* HfSiO4 (hafnium orthosilicate) (I41/amd), Si-site Pt: DFT (r2SCAN) (remark: the spin is unsure) m_loc(Pt), q = -1, PAW-sphere projection 0.55 μB